Within r2SCAN+SOC, the (010) surface of Cu2HgSiSeTe3 in Cm (12.8 Å film) (remark: doubtful: it includes the strain energy of another functional's geometry) is found to have a surface energy γ of 0.4 J m⁻².